First-principles data

Ga3AlN2P2 [R3m], (11-20) surface, 8.8 Å film by hybrid DFT (HSE06) -> theoretical direct band gap 1.296 eV
HfZr2TiS8 [Pm], sheet, 2 layers by rVV10 -> cleavage energy 0.41 J m⁻²
H6Li2OS3 [Cm] by PBEsol+D3 (remark: doubtful: it includes the strain energy of another functional's geometry) -> formation energy -0.73 eV/atom
MgGeF4 [P1], sheet, 1 layer by hybrid DFT (HSE06) -> ionization energy 7.90 eV
BeCr2Ru4Sn [P4/mmm] by hybrid DFT (HSE06) (remark: doubtful: it includes the strain energy of another functional's geometry) -> formation energy referenced to the Fm-3m phases of CrRu2Sn and CrRu2Be 47.15 meV/atom
CoGa5Ir6 [Immm], (001) surface, slab thickness = 6.4 Å by DFT (r2SCAN) (remark: doubtful) -> work function 5.05 eV
Al3N7Sc4 [Cm], neutral scandium vacancy (V_Sc) (site 2 of 4), 42-site supercell, all Δμ = 0 relative to the elemental phases by PET-OMat-S (machine-learned potential) -> ΔEf 8.57 eV
InGaS3 [Cc] by DFT-LDA -> formation energy -0.68 eV/atom
CGeSi [I41md], (110) surface, slab thickness = 5.9 Å by DFT (r2SCAN) -> near-Fermi-level density of states (DOS, window half-width ≈ 0.4 eV) 0.324 states/eV per atom
Cd5Mg3Te8 [Pm] by rev-vdW-DF2 -> theoretical maximum gap around the Fermi energy 1.036 eV, theoretical ε(lowest unoccupied) − ε(highest occupied) 1.036 eV
Hf4MoPd [P4/mmm], (110) surface, slab thickness = 7.0 Å by hybrid DFT (HSE06) -> theoretical band gap Eg 0.00 eV
Bi2LaLuO2S4 [Imma] by MN15 (remark: doubtful: it includes the strain energy of another functional's geometry) -> formation energy referenced to the P4/nmm phases of LuOBiS2 and LaOBiS2 3.762 meV/atom